{"formula": "bare ruthenium(0001)", "case": "(1-ethyl-1,4-cyclohexadiene)(ethylbenzene)ruthenium adsorbed on a full inhibitor layer of butanethiol (bound by BuSH → C4H9S* + ½ H2; 5.7 per nm²), 1.57 nm² cell, gas at 10 Pa", "xc": "transition-state theory on rev-vdW-DF2//r2SCAN+rVV10", "remark": "not checked against measurements; with estimated vibrations", "log10 of the equilibrium site occupancy (fraction of sites) by the intact molecule at 250 °C, neglecting reactions": -11.2}
{"formula": "a-SiO2 (4.1 OH/nm²)", "case": "MoCl5 adsorbed on a full inhibitor layer of acetic acid (bound by AcOH + OH* → C2H3O2* + H2O; 3.4 per nm²), 1.45 nm² cell, gas at 10 Pa", "xc": "transition-state theory on r2SCAN+rVV10", "remark": "not checked against measurements; one patch of a glass that a learned potential made; the slab has a lower form; with estimated vibrations", "log10 of the equilibrium site occupancy (fraction of sites) by the intact molecule at 400 °C, neglecting reactions": -5.1}
{"formula": "bare W(110)", "case": "(1,3-cyclohexadiene)(p-cymene)ruthenium adsorbed, 1.13 nm² cell, gas at 10 Pa", "xc": "transition-state theory on r2SCAN+rVV10", "remark": "crowded by its periodic images; the adsorbed molecule has a nearly broken bond", "log10 of the equilibrium site occupancy (fraction of sites) by the intact molecule at 250 °C, neglecting reactions": 0.0}
{"formula": "a-Al2O3 (7.2 OH/nm²)", "case": "MoO2Cl2 adsorbed on a full inhibitor layer of CF3C2H4SH (bound by CF3C2H4SH + OH* → C3H4SF3* + H2O; 2.7 per nm²), less one molecule per cell,, 1.11 nm² cell, gas at 10 Pa", "xc": "transition-state theory on r2SCAN+rVV10", "remark": "not checked against measurements; one patch of a glass that a learned potential made; the slab has a lower form; with estimated vibrations", "log10 of the equilibrium site occupancy (fraction of sites) by the intact molecule at 400 °C, neglecting reactions": -3.9}